Formula & Space group & Method & Remark & Total magnetic moment per atom [Bohr magnetons per atom] \\
\hline
Pb$_3$W$_2$Tc$_2$O$_{13}$ & P1 & r²SCAN+U & - & 0.0 \\
LuMoCS & P6$_3$mc & DFT (PBE) & - & 0.0 \\
K$_2$LiRhCl$_6$ & Fm$\bar{3}$m & r²SCAN+rVV10 & - & 0.0 \\
CaCdSn & P6$_3$mc & DFT (PBE) & - & 0.0 \\
KYSiS4 & P21 & DFT (r2SCAN) & - & 0.0 \\
LaCu$_5$Ge$_3$ & Cmcm & DFT (r2SCAN) & - & 0.0 \\
ReRu$_3$Pt$_2$ & P$\bar{6}$2m & DFT (PBE) & - & 0.0 \\
CsLiZnSe$_2$ & I$\bar{4}$m2 & DFT (r2SCAN) & - & 0.0 \\
Cu$_2$WO$_4$ & Fmm2 & DFT (r2SCAN) & - & 0.0 \\
NpBeB$_4$ & Pbam & DFT (r2SCAN) & the magnetic order is undecided & 0.5 \\
Na2CuCdF7 & Imma & DFT (r2SCAN) & - & 0.0 \\
LiEu$_2$Si$_3$ & C2/m & DFT (r2SCAN) & - & 0.0 \\
ZnAl4TcSe8 & P-4 & r²SCAN+rVV10 & - & 0.0 \\
β-CrPO$_4$ & - & DFT (r2SCAN) & - & 0.0 \\
Na$_2$AgAs & Cmcm & DFT (PBE) & - & 0.0 \\
CdSbO2F & P4/nmm & DFT (r2SCAN) & - & 0.0 \\